## quartz (silica) (#154), nitrogen–carbon defect pair (N(O)–C(Si)), charge 0, spin 1/2, about C1 symmetry, nucleus: N with 1 C at 1.43 Å and 1 Si at 1.74 Å, part of the defect and with the most spin
HSE results
smallest-magnitude principal value of the ¹⁴N hyperfine tensor: -9.43 MHz
nitrogen-14 hyperfine interaction tensor eigenvalue with the middle absolute value: -10.1 MHz
largest-magnitude principal value of the ¹⁴N hyperfine tensor: 115 MHz
core-polarization contribution to the ¹⁴N isotropic hyperfine coupling constant: -40.8 MHz

## α-alumina (#167), nitrogen–carbon defect pair (N(O)–C(O)), charge +1, spin 1, about C1 symmetry, nucleus: N with 1 C at 1.37 Å and 3 Al at 1.90 to 2.05 Å, part of the defect, 1.37 Å from the atom with the most spin
HSE results
remark: the ground state is unsure
smallest-magnitude principal value of the ¹⁴N hyperfine tensor: 1.95 MHz
nitrogen-14 hyperfine interaction tensor eigenvalue with the middle absolute value: -6.75 MHz
largest-magnitude principal value of the ¹⁴N hyperfine tensor: 14.2 MHz
core-polarization contribution to the ¹⁴N isotropic hyperfine coupling constant: -9.33 MHz

## wurtzite aluminum nitride, hydrogen–vacancy defect pair (H(i)–Va(Al)), charge -1, spin 1/2, about Cs symmetry, nucleus: N with 3 Al at 1.87 Å, with the most spin
HSE results
smallest-magnitude principal value of the ¹⁴N hyperfine tensor: -8.97 MHz
nitrogen-14 hyperfine interaction tensor eigenvalue with the middle absolute value: -8.97 MHz
largest-magnitude principal value of the ¹⁴N hyperfine tensor: 98.0 MHz
core-polarization contribution to the ¹⁴N isotropic hyperfine coupling constant: -35.4 MHz

## monoclinic HfO2 (P21/c), N on O's site next to a vacancy of O, charge 0, spin 1/2, on the O site with 4 Hf at a mean 2.20 Å and the O site with 3 Hf at a mean 2.08 Å, about C1 symmetry, nucleus: N with 4 Hf at 2.08 to 2.20 Å, part of the defect, 4.38 Å from the atom with the most spin
HSE results
smallest-magnitude principal value of the ¹⁴N hyperfine tensor: 1.71 MHz
nitrogen-14 hyperfine interaction tensor eigenvalue with the middle absolute value: 1.90 MHz
largest-magnitude principal value of the ¹⁴N hyperfine tensor: 7.26 MHz
core-polarization contribution to the ¹⁴N isotropic hyperfine coupling constant: -1.28 MHz

## wurtzite gallium nitride (#186), gallium on the nitrogen site (Ga(N)), charge +2, spin 1, about C3v symmetry, nucleus: N with 4 Ga at 1.92 to 1.96 Å, 3.3 Å from the atom with the most spin, mean of 3 alike
HSE results
smallest-magnitude principal value of the ¹⁴N hyperfine tensor: 2.42 MHz
nitrogen-14 hyperfine interaction tensor eigenvalue with the middle absolute value: 2.47 MHz
largest-magnitude principal value of the ¹⁴N hyperfine tensor: 5.57 MHz
core-polarization contribution to the ¹⁴N isotropic hyperfine coupling constant: -0.86 MHz

## hexagonal boron nitride, hydrogen at an interstitial site (H(i)), at the measured lattice, charge 0, spin 1/2, about C3v symmetry, nucleus: N with 3 B at 1.44 to 1.48 Å, 2.13 Å from the atom with the most spin, mean of 3 alike
HSE results
remark: this charge is never the stable one
smallest-magnitude principal value of the ¹⁴N hyperfine tensor: 6.63 MHz
nitrogen-14 hyperfine interaction tensor eigenvalue with the middle absolute value: 7.13 MHz
largest-magnitude principal value of the ¹⁴N hyperfine tensor: 25.9 MHz
core-polarization contribution to the ¹⁴N isotropic hyperfine coupling constant: -6.10 MHz

## wurtzite zinc oxide (#186), substitutional nitrogen impurity at the oxygen site (N(O)), charge 0, spin 1/2, about Cs symmetry, nucleus: N with 4 Zn at 1.96 to 2.01 Å, part of the defect and with the most spin
HSE results
remark: its structure isn't quite that of the measured centre
smallest-magnitude principal value of the ¹⁴N hyperfine tensor: -12.7 MHz
nitrogen-14 hyperfine interaction tensor eigenvalue with the middle absolute value: -12.7 MHz
largest-magnitude principal value of the ¹⁴N hyperfine tensor: 83.4 MHz
core-polarization contribution to the ¹⁴N isotropic hyperfine coupling constant: -33.0 MHz

## β-silicon nitride (#176), germanium–carbon defect pair (Ge(Si)–C(N)), charge 0, spin 1/2, on the N site with 3 Si at a mean 1.73 Å, about Cs symmetry, nucleus: N with 3 Si at 1.73 Å, 2.85 Å from the atom with the most spin, mean of 2 alike
HSE results
smallest-magnitude principal value of the ¹⁴N hyperfine tensor: 1.61 MHz
nitrogen-14 hyperfine interaction tensor eigenvalue with the middle absolute value: 1.65 MHz
largest-magnitude principal value of the ¹⁴N hyperfine tensor: 4.47 MHz
core-polarization contribution to the ¹⁴N isotropic hyperfine coupling constant: -0.72 MHz